First-principles data

orthorhombic CrRu6Ga4Al [Immm] by r2SCAN => largest atomic moment 2.48 μB, magnetisation 0.07 T, size of the spin polarisation at Fermi level 37 %, lead of parallel spins over the best other order 12 meV per magnetic atom
hexagonal AlSi3N5 [P6_3] by r2SCAN => formation energy -1.21 eV per atom
ZnBe2Te3 [C2] by r2SCAN+rVV10 => net magnetic moment 0.00 μB per atom
trigonal Ba2LaSnTe2 [P-3m1] by r2SCAN => volume 40.9 Å³ per atom
monoclinic Ba2Cu2Se3 [C2] by r2SCAN => volume 30.7 Å³ per atom
monoclinic Au3IrOF4 [P2_1] by r2SCAN => largest atomic moment 0.43 μB, magnetisation 0.00 T, size of the spin polarisation at Fermi level 0.00 %, lead of parallel spins over the best other order -44.6 meV per magnetic atom
rhombohedral ScVAsSe2 [R-3m] by r2SCAN+rVV10 => volume 21.3 Å³ per atom
monoclinic Y8MnFe4Sc2GaO24 [Cc] by r2SCAN => largest atomic moment 3.85 μB, magnetisation 0.00 T, lead of parallel spins over the best other order -165 meV per magnetic atom
orthorhombic Ba2NbAs3 [Pnma], spin-paired calculation by r2SCAN => formation energy -1.13 eV per atom
trigonal ScGe2As4 [P-3m1] by r2SCAN+rVV10 => formation energy -0.32 eV per atom
(100)-oriented monoclinic BaSr3Ag4Bi4 surface [C2/m] by r2SCAN+rVV10 => work function 1.56 eV
trigonal V2MoS6 [P3m1] by r2SCAN+rVV10 => formation energy -1.03 eV per atom
V5Mn2Zn3 [P4/mmm], no spin by r2SCAN => volume 12.8 Å³ per atom
Ti2TaC [C2/m] by r2SCAN => density 8.38 g/cm³, energy above competing phases 61 meV/atom, cohesive energy 6.74 eV/atom, states at Fermi level 0.87 per eV per atom
monoclinic Nd(CO3)2 [C2/c] by r2SCAN => volume 11.9 Å³ per atom
hexagonal BaFeSn [P6_3/mmc] by r2SCAN => net magnetic moment 0.00 μB per atom
Be2SiON2 [Cmc21] by HSE06 => calculated band gap 7.03 eV
MnPdGa4 [I4/mmm], (110) surface by r2SCAN (remark: perhaps lowered by a distortion) => surface energy 0.89 J/m²
monoclinic CoMo6Te6 [C2/m] by r2SCAN+rVV10 => shear modulus 16 GPa, Young's modulus 43 GPa
trigonal Mg8Fe2O11 [P-3m1] by r2SCAN => largest atomic moment 3.46 μB, magnetisation 0.00 T, lead of parallel spins over the best other order -356 meV per magnetic atom
RhB [P63/mmc] by PBEsol => shear modulus 116 GPa, Young's modulus 309 GPa
CsTlI2Br2 [Pnna] by HSE06 => formation energy -0.98 eV per atom
K4Mg2OsTaO6F6 [I4/mmm] by r2SCAN+rVV10 => net magnetic moment 0.00 μB per atom
(102)-oriented tetragonal Ba3La2V5O15 surface [P4/mmm] by r2SCAN => surface energy 1.31 J/m²